crystal & case & method & remark & areal density of Zn(film)–V(electrode) contacts [per nm²] & shortest distance from a film zinc atom to an electrode vanadium atom [Å] & avg. contact length, film Zn to electrode V [Å] & areal density of Mg(film)–V(electrode) contacts [per nm²] & shortest distance from a film magnesium atom to an electrode vanadium atom [Å] & avg. contact length, film Mg to electrode V [Å] \\
\hline
wurtzite-type Zn$_{0.67}$Mg$_{0.33}$O(0001) capacitor with N-terminated VN(111) electrodes at zero bias & 8 cation planes thick, ordered alloy with zigzag chains of the rarer cation, rock-salt VN strained to fit the film, abrupt single-domain model, at the interface that the polarization points toward & r2SCAN+rVV10 & not checked against measurements; an electrode reconstructed & 3.7 & 2.87 & 2.87 & 7.3 & 3.11 & 3.29 \\